First-principles data

r2SCAN+U predicts that La2FePtO6 [P-1] has an average volume per atom of 12.7 Å³ per atom. r2SCAN+U predicts that FrFePO$_{4}$·6H$_{2}$O [Imm2, No. 44] has an average volume per atom of 10.2 Å³ per atom. r²SCAN predicts that Cu2ZnZrS4 [I-42m] has an average volume per atom of 19.9 Å³ per atom. r2SCAN+rVV10 predicts that BaBr$_{5}$CsHg [C2/c, No. 15] has an average volume per atom of 42.0 Å³ per atom. r²SCAN gives PPtRu [F-43m, No. 216] an average volume per atom of 14.4 Å³ per atom. r²SCAN gives Hf12In3Al [P4/mmm] an average volume per atom of 21.1 Å³ per atom. r²SCAN predicts that Al$_{11}$LaO$_{19}$Zn [P6$_{3}$mc, No. 186] has an average volume per atom of 9.3 Å³ per atom. r2SCAN+rVV10 predicts that AgNpCl6 [C2/m] has an average volume per atom of 26.6 Å³ per atom. r²SCAN predicts that AuCuGa$_{2}$Se$_{4}$ [I-4, No. 82] has an average volume per atom of 23.1 Å³ per atom. r²SCAN gives Y17Al12 [I-43m] an average volume per atom of 24.5 Å³ per atom. r2SCAN+rVV10 gives Ba$_{3}$PbS$_{6}$U [R-3c, No. 167] an average volume per atom of 28.8 Å³ per atom. r2SCAN+U predicts that Cr$_{2}$O$_{5}$P [C2/c, No. 15] has an average volume per atom of 11.2 Å³ per atom.